DFT results

Within r2SCAN+rVV10, monoclinic Sr7Sn10As12 in C2/m is found to have a G of 33 GPa and an elastic modulus of 80 GPa.
monoclinic silica in C2/c was studied in r2SCAN meta-GGA, where its G equals 68 GPa and its elastic modulus equals 175 GPa. As measured, SiO2 (amorphous) has a Young's modulus of 70 GPa (293 K). As measured, SiO2 (amorphous, glass) has a shear modulus of 31 GPa.
Within r2SCAN meta-GGA, Fe2P-type Pt2Ge is found to have a G of 36 GPa and an elastic modulus of 101 GPa.
monoclinic Pt6Sn5 in C2/c was studied in r2SCAN meta-GGA, where its G equals 47 GPa and its elastic modulus equals 127 GPa.
Within r2SCAN meta-GGA, trigonal Ti5N4 in P-3m1 is found to have a G of 148 GPa and an elastic modulus of 371 GPa. In experiments on TiN0.8 (alloy, Fm-3m), the Young's modulus is 408 GPa (film, 298 K, approximate composition, 5 um magnetron-sputtered coating on steel, nanoindentation).
fcc lanthanum in Fm-3m was studied in r2SCAN+rVV10, where its G equals 12 GPa and its elastic modulus equals 32 GPa. Experimentally, La (dhcp, P63/mmc) has a shear modulus of 14.9 GPa and a Young's modulus of 38 GPa.
Within r2SCAN meta-GGA, W8MnAl in P4/m is found to have a G of 113 GPa and an elastic modulus of 296 GPa.
hexagonal Mo2In2C in P6_3/mmc was studied in r2SCAN meta-GGA, where its G equals 77 GPa and its elastic modulus equals 197 GPa.
Within r2SCAN+rVV10, In2TeSe5 in R3m is found to have a G of 16 GPa and an elastic modulus of 40 GPa.
Within r2SCAN meta-GGA, tetragonal LiSr2BiSe in P4/nmm is found to have a G of 25 GPa and an elastic modulus of 61 GPa.
monoclinic Zn2NiO4 in C2/m was studied in r2SCAN meta-GGA, where its G equals 68 GPa and its elastic modulus equals 181 GPa.
LiBC7 in Pmmm was studied in r2SCAN meta-GGA, where its G equals 96 GPa and its elastic modulus equals 232 GPa.
monoclinic PbCdTeO6 in C2 was studied in r2SCAN meta-GGA, where its G equals 46 GPa and its elastic modulus equals 124 GPa.
Within r2SCAN+rVV10, tetragonal ordered CdTe0.5Se0.25S0.25 in I-4 is found to have a G of 14 GPa and an elastic modulus of 40 GPa.
Within r2SCAN meta-GGA, hexagonal Pt2Sn3 in P6_3/mmc is found to have a G of 35 GPa and an elastic modulus of 97 GPa.
Within r2SCAN+U, KMn2(PO4)3 in R-3c is found to have a G of 69 GPa and an elastic modulus of 175 GPa.